DFT results

[r²SCAN+rVV10] 2H-molybdenum disulfide in P6_3/mmc, Mn interstitial (Mn_{i}): minimum Mn–S interatomic distance in charge state +2 = 2.45 Å, minimum Mn–S interatomic distance in charge state +1 = 2.42 Å, minimum Mn–S interatomic distance in charge state -2 = 2.12 Å
[HSE06] 2H-tungsten disulfide, Mn interstitial (Mn_{i}): minimum Mn–S interatomic distance in charge state +2 = 2.47 Å, minimum Mn–S interatomic distance in charge state +1 = 2.47 Å